DFT results

Task: estimate the LAK with a full core hole on r2SCAN geometries result for an O atom (neighbours In at 2.05 Å (which has 4 O), In at 2.16 Å (6 O), In at 2.38 Å (6 O), In at 2.41 Å (6 O); 1.82 Å from the defect) at an O vacancy (charge +2; the missing O was bonded to 3 In; nearest metals In at 2.2 Å, In at 2.4 Å, In at 2.6 Å, In at 3.2 Å and Zn at 3.3 Å) in amorphous In-Zn-O with In:Zn = 2:1 (1 eV broadening, energy scale calibrated to ZnO's measured peak) (remark: such values missed their lab check; a learned potential made the glass).
Answer: onset of the O K-edge absorption (where the cross-section reaches 0.25 Mb) 531.11 eV, centroid of the O K-edge absorption (over 528 to 548 eV) 538.10 eV, peak energy of the O K-edge absorption (1st of 2 peaks) 533.5 eV and peak energy of the O K-edge absorption (2nd of 2 peaks) 537.3 eV

Task: estimate the r2SCAN on r2SCAN+rVV10 geometries result for a C atom (bonded to H, 2 C and Ru; one of 5 alike) of adsorbed RuCp2 (with a ligand detached from its metal) on bare AlN(10-10) (coverage 1.08 per nm²) (remark: partly dissociated, with a bond stretched by over 18%).
Answer: Bader charge of C (ground state) -0.05 e, Bader charge of C (with the core hole, counting its charge) -1.18 e, adsorbate's gain of Bader electrons with the core hole (which overstates the charge transfer) 0.33 and range of the initial-state C 1s shifts over the like atoms (highest less lowest) 0.23 eV